A neutral Pd-on-Cu antisite (5-fold site) in La2PdCu3Ge4 (P-4m2) (30-atom cell, from the pure elements) was studied in HSE06 (remark: doubtful: it includes the strain energy of another functional's geometry), where its ΔEf equals -1.0 eV.
Within LDA, a neutral Zn vacancy (site 2 of 2) in MgHg2Zn2Te5 (Cm) (30-atom cell, from the pure elements) (remark: doubtful: it includes the strain energy of another functional's geometry) is found to have a ΔEf of 2.1 eV.
The neutral Vac_Ir defect in IrV3 (Fm-3m, No. 225) (32-atom simulation cell, V-rich chemical potentials) was studied in HSE06 (remark: doubtful: it includes the strain energy of another functional's geometry), where its ΔEf equals 3.3 eV.
Within MACE-MPA-0 (machine-learned potential), the neutral V_Hg defect in HgTl2SiTe4 (I-42m, No. 121) (32-atom cell, chemical potentials of the pure elements) is found to have a ΔEf of 1.0 eV.
Within HSE06, the neutral Hf_i defect in HfPbTl2S4 (C2/c, No. 15) (32-atom cell, chemical potentials of the pure elements) (remark: doubtful: it includes the strain energy of another functional's geometry) is found to have a ΔEf of 2.1 eV.
The neutral Cu_Ag defect in Al9CuAg2 (P-3, No. 147) (36-atom cell, chemical potentials of the pure elements) was studied in HSE06 (remark: doubtful: it includes the strain energy of another functional's geometry), where its ΔEf equals -0.4 eV.
The neutral Ga_Li defect (site 1 of 2) in GaLi3Cs2O4 (Ibam, No. 72) (40-atom cell, chemical potentials of the pure elements) was studied in mBEEF (remark: doubtful: it includes the strain energy of another functional's geometry), where its ΔEf equals 4.3 eV.
Within PET-MAD-S 1.6 (machine-learned potential), the neutral V_In defect (site 1 of 4) in Ga2In4PAs5 (P1, No. 1) (36-atom cell, chemical potentials of the pure elements) is found to have a ΔEf of 3.6 eV.
The neutral V_Rh defect (next to 10 Mg) in Rh3LaMg9 (P-1, No. 2) (26-atom cell, chemical potentials of the pure elements) was studied in PBEsol, where its ΔEf equals 1.8 eV.
The neutral V_Cd defect (site 3 of 4) in Cd4Mg2SeTe5 (Pmm2, No. 25) (24-atom cell, chemical potentials of the pure elements) was studied in LDA (remark: doubtful: it includes the strain energy of another functional's geometry), where its ΔEf equals 3.1 eV.
Within PBEsol, the neutral V_Bi defect in BiFe2NaO6 (R3, No. 146) (40-atom cell, chemical potentials of the pure elements) is found to have a ΔEf of 3.9 eV.
The neutral Cu_W defect (site 2 of 3) in Al10CuIrW4 (P4/mmm, No. 123) (32-atom cell, chemical potentials of the pure elements) was studied in PBEsol, where its ΔEf equals -0.4 eV.
Within LDA, the neutral Cs_Rb defect in PtRbCsC2 (P3m1, No. 156) (30-atom cell, chemical potentials of the pure elements) (remark: doubtful: it includes the strain energy of another functional's geometry) is found to have a ΔEf of -0.2 eV.
A neutral H interstitial in Hf6CN (P-31c) (32-atom cell, from the pure elements) was studied in vdW-DF3-opt2 (remark: doubtful: it includes the strain energy of another functional's geometry), where its ΔEf equals -0.8 eV.
Within PBEsol, a neutral Fe-on-V antisite in V2FePt6 (P-62m) (27-atom cell, from the pure elements) (remark: not the ground state) is found to have a ΔEf of 0.9 eV.
Within SevenNet-0+D3(BJ) (machine-learned potential), the neutral V_F defect (site 3 of 3) in Sc2CsF7 (Cmmm, No. 65) (30-atom cell, chemical potentials of the pure elements) is found to have a ΔEf of 4.3 eV.
The neutral V_Sn defect in SnIn2MgO6 (R3, No. 146) (40-atom cell, chemical potentials of the pure elements) was studied in HSE06 (remark: doubtful: it includes the strain energy of another functional's geometry), where its ΔEf equals 11.9 eV.
Within r²SCAN, the neutral Sr_i defect in CuSrTeO6 (P312, No. 149) (27-atom cell, chemical potentials of the pure elements) is found to have a ΔEf of -6.7 eV.
The neutral V_O defect (3-fold site) in NiBaSe2O8 (R-3, No. 148) (36-atom cell, chemical potentials of the pure elements) was studied in HSE06, where its ΔEf equals 0.9 eV.
Within r²SCAN, the neutral Nb_Fe defect in GaNiFeNb (F-43m, No. 216) (32-atom cell, chemical potentials of the pure elements) (remark: doubtful) is found to have a ΔEf of 1.8 eV.
Within HSE06, the neutral Al_Cu defect in AlCu2Sc3 (P4/mmm, No. 123) (24-atom cell, chemical potentials of the pure elements) (remark: doubtful: it includes the strain energy of another functional's geometry) is found to have a ΔEf of -0.3 eV.
The neutral Pt_Ga defect in GaPt6Nb (P4/mmm, No. 123) (32-atom cell, chemical potentials of the pure elements) was studied in PBEsol, where its ΔEf equals 1.7 eV.
The neutral V_Zn defect (site 1 of 2) in ZnHgCdSe3 (P1, No. 1) (24-atom cell, chemical potentials of the pure elements) was studied in PBEsol, where its ΔEf equals 2.9 eV.
The neutral Ga_i defect in Ga6ZnCa2 (C2/m, No. 12) (36-atom cell, chemical potentials of the pure elements) was studied in SG4 (remark: doubtful: it includes the strain energy of another functional's geometry), where its ΔEf equals 1.2 eV.
Within LDA, the neutral V_Ag defect (site 4 of 4) in Al3Ag4 (P1, No. 1) (28-atom simulation cell, Al-rich chemical potentials) (remark: doubtful: it includes the strain energy of another functional's geometry) is found to have a ΔEf of 1.0 eV.
A neutral Ga vacancy (site 4 of 4) in In3Ga4PAs6 (P1) (28-atom cell, from the pure elements) was studied in PBEsol, where its ΔEf equals 3.1 eV.
The neutral Ir_Cr defect in IrCr4Mo (F-43m, No. 216) (24-atom cell, chemical potentials of the pure elements) was studied in PET-OMat-S (machine-learned potential), where its ΔEf equals -0.1 eV.
Within r2SCAN+rVV10, a neutral S vacancy in SnS (P21/m) (32-atom cell, Sn-rich) is found to have a ΔEf of 1.3 eV.
The neutral O_i defect in CrMgO4 (C2/m, No. 12) (24-atom cell, chemical potentials of the pure elements) was studied in HSE06, where its ΔEf equals 1.9 eV.
Within PET-MAD-S 1.6 (machine-learned potential), the neutral V_Rh defect in ZnRh2Nb (I4/mmm, No. 139) (32-atom cell, chemical potentials of the pure elements) (remark: doubtful: it relaxed to a cell whose proportions differ from the given one's by over 8%) is found to have a ΔEf of 2.3 eV.
Within r²SCAN, a neutral Pd vacancy in LuPd2Si2 (I4/mmm) (25-atom cell, from the pure elements) is found to have a ΔEf of 1.9 eV.
Within MACE-MPA-0 (machine-learned potential), a neutral Pd vacancy (site 2 of 2) in Pd3AuTe8 (C2/m) (36-atom cell, from the pure elements) is found to have a ΔEf of 1.3 eV.